DFT results

perovskite EuFeO3; r²SCAN+U; K/G: 2.20; compressional wave velocity: 6.35 km s⁻¹; shear wave velocity: 3.37 km s⁻¹; vm: 3.77 km s⁻¹; Debye temperature θD: 496 K; minimal lattice thermal conductivity (k_min): 1.4 W/mK
Y3Fe2Ni7 (R-3m); DFT (r2SCAN); zz component of the Fe electric-field-gradient tensor in its principal axis system: -5.01 ×10²¹ V/m²; Fe quadrupolar asymmetry parameter ηQ: 0.00